Simulation summary

PBEsol on r2SCAN geometries gives Al diffusion by exchange with a vacancy in TiSi$_{2}$ (Cmcm) (replacing silicon, paired with a silicon vacancy, with a < c < b) (remark: not checked against measurements; activation energies built on it missed their lab check) a migration barrier (along [100]) of 0.61 eV, a upper bound on the migration barrier (within the (010) plane) of 0.63 eV, a upper bound on the migration barrier (in all three dimensions) of 1.92 eV and a top of the highest hop in which the guest moves (above the lowest guest-vacancy pair) of 0.36 eV.